When a pair made of a Mg dopant on a Si site and an O dopant on a C site in 4H-SiC (4H polytype, charge -1, spin 1/2, on the hexagonal site of C and the quasi-cubic site of Si, about Cs symmetry, nucleus: C with 4 Si at 1.88 to 1.89 Å, 4.45 Å from the atom with the most spin, mean of 2 alike) is calculated with HSE06, the isotropic HFCC for ¹³C is 23.8 MHz, the anisotropic ¹³C HFC A$_{aniso}$ (A∥ = A$_{iso}$ + 2A_aniso) is 1.69 MHz, the spin-up minus spin-down electron count in the atom's Voronoi cell is 0.018 electrons, the s-projected spin magnetization within the atom's PAW sphere is 0.003 electrons and the p-projected spin magnetization within the atom's PAW sphere is 0.009 electrons.

We ran HSE06 on a pair made of O on a lattice site and a lattice vacancy in diamond (C) (charge +1, spin 1/2, about Cs symmetry, nucleus: C with 4 C at 1.54 to 1.56 Å, 4.4 Å from the atom with the most spin) (remark: may be spin-contaminated) and found that its isotropic HFCC for ¹³C is -20.2 MHz, its anisotropic ¹³C HFC A$_{aniso}$ (A∥ = A$_{iso}$ + 2A_aniso) is -3.45 MHz, its spin-up minus spin-down electron count in the atom's Voronoi cell is -0.028 electrons, its s-projected spin magnetization within the atom's PAW sphere is -0.003 electrons and its p-projected spin magnetization within the atom's PAW sphere is -0.018 electrons.